Formula, Symmetry, Functional, Calculated energy gap [eV]
RbCrP2Se6S, C2, r2SCAN+rVV10, 1.74
Yb₂(C₂O₄)(HPO₃)₂·4H₂O, #2, HSE06, 4.67
NaHg₂GaF₈, #10, r²SCAN, 2.51
C₁₄H₆CaCuN₂O₈, #14, HSE06, 3.71
C5H4ClIN4O, P21/c, r2SCAN+rVV10, 2.95
NaMnPuCl₆, #163, HSE06, 3.61
CaZrAs, #129, r²SCAN, 0.00
Rb₃PaO₄, #65, HSE06, 3.86